Q: What does r2SCAN give for wurtzite AlN with 33.3% Gd on the cation sublattice ((0001) thin film under -2% biaxial strain, one quasirandom Al₃₂Gd₁₆N₄₈ supercell) (remark: not checked against measurements)?
A: The lattice constant a is 3.289 Å and the lattice constant c is 5.350 Å.

Q: What does rev-vdW-DF2 give for AlCl3 adsorbed on Cu(111)?
A: The shortest bond from adsorbate Al to surface Cu is 2.50 Å, the shortest bond from adsorbate Cl to surface Cu is 2.60 Å and the longest Al-Cl bond length within the adsorbate is 2.20 Å.

Task: estimate the rev-vdW-DF2 result for atomic I adsorbed on N-terminated ε-TaN(10-11) (remark: this method missed its lab check on binding energies).
Answer: harmonic free energy of adsorption at 10 Pa (200 °C) -2.81 eV, harmonic free energy of adsorption at 10 Pa (300 °C) -2.60 eV and harmonic free energy of adsorption at 10 Pa (400 °C) -2.40 eV

Q: What does RPBE//rev-vdW-DF2 give for the decomposition of adsorbed Ir(hfac)(CO)₂ to adsorbed Ir(CO)₂ and adsorbed hexafluoroacetylacetonate on Ir(211) (hfac: hexafluoroacetylacetonate)?
A: The activation barrier from the adsorbed reactant is 0.08 eV and the energy of the transition state relative to the gas-phase reactant is -1.57 eV.

Q: What does spin-polarized r2SCAN+rVV10 on geometries relaxed without spin give for a short-circuited capacitor of tetragonal P4mm BaTiO₃(001) with O-terminated RuO₂(110) electrodes (11 cation planes thick, ending in BaO, rutile RuO2 strained to fit the film, single domain) (remark: the same calculation in HSE06 missed its lab check; an interface reacted; sensitive to spin)?
A: The electron barrier (interface that the polarization points away from) is 0.72 eV, the electron barrier (interface that the polarization points toward) is 0.71 eV, the hole barrier (interface that the polarization points away from) is 1.48 eV and the hole barrier (interface that the polarization points toward) is 1.50 eV.

Task: estimate the r2SCAN result for an O atom (bonded to 1 Ga and 2 Zn; 2.88 Å from the defect) at an O vacancy (charge 0; the missing O was bonded to 1 Ga and 2 Zn; nearest metals Zn at 1.7 Å, Ga at 1.9 Å, Zn at 2.5 Å, Zn at 3.3 Å and Ga at 3.8 Å) in underdense amorphous InGaZnO₄ of density 5.53 g/cm³ (remark: not checked against measurements; a learned potential made the glass; it may ionize in a larger cell; with the core hole its sign may differ).
Answer: initial-state O 1s binding-energy shift (relative to its element's mean in the defect-free film) -0.72 eV and initial-state O 1s binding-energy shift (relative to the same atom without the defect) -0.12 eV

Task: estimate the RPBE//rev-vdW-DF2 result for an adlayer of CH on Si-terminated tetragonal MoSi2(112) (1.24 nm² cell) (remark: not checked against measurements; the surface itself rearranges).
Answer: mean formation energy per adsorbate (4.8 per nm², against CH4(g) and H2(g)) 1.44 eV, mean formation energy per adsorbate (6.5 per nm², against CH4(g) and H2(g)) 1.46 eV, mean formation energy per adsorbate (8.1 per nm², against CH4(g) and H2(g)) 1.54 eV, mean formation energy per adsorbate (10.5 per nm², against CH4(g) and H2(g)) 1.76 eV and mean formation energy per adsorbate (12.1 per nm², against CH4(g) and H2(g)) 1.98 eV

Task: estimate the r2SCAN on HSE06 geometries result for the silicon vacancy in ZrSiO₄ [No. 141] (charge -1, spin 1/2, about C1 symmetry, nucleus: Si with 4 O at 1.62 to 1.63 Å, 2.94 Å from the atom with the most spin) (remark: the state is in doubt).
Answer: net spin on the atom (in its Voronoi cell) 0.000 electrons

Task: estimate the r2SCAN-D4/SMD//B3LYP-D4 result for the hydrolytic cleavage of the Ge-Ge bond of Ge(GeH₃)₃-GeH₃ in liquid water (cluster model for Ge) (neat H₂O, direct path not via an adduct, 3 added explicit H₂O) (remark: this method missed its lab check; in ωB97M-V/SMD it lies below a neighboring minimum, so is no barrier from that side).
Answer: Gibbs energy of the second transition state relative to the separated reactants (H transfer, 25 °C) 154.5 kJ/mol and Gibbs energy of the third transition state relative to the separated reactants (H transfer, 25 °C) 147.1 kJ/mol

Task: estimate the optB88-vdW//rev-vdW-DF2 result for CO2 adsorbed on Si-terminated NbSi2(10-12) (remark: the same calculation in rev-vdW-DF2 missed its lab check on binding energies; the surface itself rearranges; some starts fell apart, so it may be short-lived).
Answer: harmonic free energy of adsorption at 10 Pa (200 °C) 0.47 eV, harmonic free energy of adsorption at 10 Pa (300 °C) 0.71 eV and harmonic free energy of adsorption at 10 Pa (400 °C) 0.94 eV

Q: What does HSE06 (partly with r2SCAN force constants) + T-matrix and Boltzmann transport give for Be on Ga's site in zinc-blende GaAs [F-43m] (charge -1, no free-carrier scattering) (remark: the same calculation in r2SCAN missed its lab check on dopants that give free carriers; the defect's scattering is probably a little low)?
A: The lattice thermal conductivity at 300 K (1e17 defects/cm³) is 46.2 W/(m K), the lattice thermal conductivity at 300 K (1e18 defects/cm³) is 46.0 W/(m K), the lattice thermal conductivity at 300 K (1e19 defects/cm³) is 44.4 W/(m K), the lattice thermal conductivity at 300 K (1e20 defects/cm³) is 35.6 W/(m K) and the lattice thermal conductivity at 300 K (1e21 defects/cm³) is 18.7 W/(m K).

Q: What does r2SCAN on r2SCAN+rVV10 geometries give for an N atom (in C11H24N3Zr, which has no bond to the surface; bonded to H, 2 C and Zr) of reacted ZrCp(NMe2)3 (turned into C11H24N3Zr (with H from the slab, with no bond to the surface)) on H/Ru(0001) (1 ML, fcc hollow) (at a coverage of 0.99/nm²) (remark: other products may be lower; the hole is probably overscreened in this small cell; a charge-transfer final state, so the main line may lie higher)?
A: The Bader charge of N (with the core hole, counting its charge) is -1.24 e and the adsorbate's gain of Bader electrons with the core hole (which overstates the charge transfer) is 0.53.

Q: What does DD-RSH-CAM give for interstitial Fe in alpha-Al2O3 [R-3c] (remark: a lower state may be missing; this method missed its lab check)?
A: The lowest stable charge is -2 e.

Task: estimate the transition-state theory on r2SCAN-D4//PBE0-D3(BJ) result for the gas-phase reaction Fe(dmap)2 + H2O → Fe(OH)(dmap) + Hdmap (dmap: 1-dimethylamino-2-propoxo) (remark: not checked against measurements; the saddle lies below the separated products; a ground state's spin is unsure; the reactants first form a complex; the barrier from the reactants' complex may be much higher).
Answer: log10 of the rate per molecule in s⁻¹ under 100 Pa of the co-reactant (200 °C) 3.8, log10 of the rate per molecule in s⁻¹ under 100 Pa of the co-reactant (300 °C) 4.3 and log10 of the rate per molecule in s⁻¹ under 100 Pa of the co-reactant (400 °C) 4.0

Task: estimate the LAK result for MnP-type PdSi [Pnma] (remark: not checked against measurements).
Answer: Fermi surface area summed over both spins 22.4 Å⁻², mean Fermi velocity 8.49 ×10⁵ m/s and density of states at the Fermi level 0.250 states/(eV atom)

Task: estimate the PBEsol ΔSCF on r2SCAN geometries result for an N atom (bonded to 5 Ta at 2.03 to 2.15 Å; 4.3 Å into the electrode from the electrode's outer plane) in a stack of TaN(001)/m-HfO₂(001)/TaN(001) stack (remark: atoms' shifts narrowly missed their lab check; one small model of the interface; the stack has a lower, rebuilt form).
Answer: core-level N 1s binding energy (from the Fermi level, calibrated to one measured line) 397.71 eV, core-level N 1s binding-energy shift (relative to the mean line inside the electrode) -0.30 eV, initial-state part of the N 1s shift (relative to the mean line inside the electrode) -0.55 eV and final-state (screening) part of the N 1s shift (relative to the mean line inside the electrode) 0.25 eV

Q: What does PBE0-D3(BJ)//ωB97X-D3(BJ) give for the gas-phase reaction Si(CH3)3(N(CH3)2) + cyclo[OSiH2OSiH2] → Si(CH3)3(OSiH2OSiH2N(CH3)2) (second reactant: a molecular model of a siloxane ring of two Si; surface modeled: silica) (remark: not checked against measurements)?
A: The reaction enthalpy at 298 K is -162.6 kJ/mol.

Q: What does r2SCAN+rVV10//rev-vdW-DF2 give for the reaction MoO2(acac)2* + O* → MoO2(CH3C(O)CC(CH3)O)(acac)* + OH* on Mo(110) (acac: acetylacetonate) (remark: this method puts whole depositions too far uphill; close to its periodic image, so may depend on the cell's size)?
A: The reaction energy (each species adsorbed separately) is -0.19 eV.

Q: What does r2SCAN give for substitutional sodium on the tin site in cassiterite (SnO₂) (remark: the spin is unsure)?
A: The unpaired electrons (charge 0) is 1, the unpaired electrons (charge -1) is 2, the unpaired electrons (charge -2) is 1, the unpaired electrons (charge -3) is 0.0, the local moment on the Na atom (charge 0, in its PAW sphere) is 0.00 μB and the local moment on the Na atom (charge -1, in its PAW sphere) is 0.00 μB.

Q: What does HSE06 give for P on N's site in α-Si3N4 [P31c] (on the 6c site with 3 Si neighbours at a mean 1.73 Å)?
A: The highest stable charge is 2 e and the lowest stable charge is -2 e.

Q: What does r2SCAN+rVV10 give for SrHfO₃ perovskite ((001) epilayer, +1% equibiaxial strain, Pnma) (remark: not checked against measurements)?
A: The strain energy relative to the stress-free cell is 13.3 meV per formula unit and the mean in-plane stress (positive if tensile) is 3.3 GPa.

Task: estimate the r2SCAN result for a substitutional boron impurity paired with a fluorine interstitial in Ge (at the measured lattice, charge 0, atom: F with 1 B at 1.50 Å and 1 Ge at 1.97 Å, part of the defect).
Answer: Bader charge of F (ground state) -0.87 e

Task: estimate the PBEsol ΔSCF on HSE06 geometries result for a Si atom (bonded to 1 O at 1.64 Å and 3 C at 1.88 to 1.89 Å; 2.2 Å from the defect's centre; 0.3 Å into the 4H-SiC from the interface at the C face (000-1) of 4H-SiC) at interstitial C (charge 0; 2.4 Å into the 4H-SiC from the interface at the C face (000-1) of 4H-SiC) in a stack of 4H-SiC with SiO₂ films on its polar faces (remark: atoms' shifts narrowly missed their lab check; one small model of the interface; the frozen core made Si's shifts 12% too large in test molecules).
Answer: core-level Si 2p binding-energy shift (relative to the mean line inside the 4H-SiC without the defect) 0.60 eV, initial-state part of the Si 2p shift (relative to the mean line inside the 4H-SiC without the defect) 0.33 eV and final-state (screening) part of the Si 2p shift (relative to the mean line inside the 4H-SiC without the defect) 0.27 eV

Task: estimate the PBEsol result for Ga/F co-doped o-Hf₀.₅Zr₀.₅O₂ (nonpolar Pbcn, Ga on 6.25% of cation sites, F on 3.12% of anion sites) (σ = 0, single SQS configuration, Hf₁₅Zr₁₅Ga₂O₆₂F₂) (remark: not checked against measurements).
Answer: shortest edge of the pseudocubic cell 4.931 Å, middle edge of the pseudocubic cell 5.181 Å and longest edge of the pseudocubic cell 5.677 Å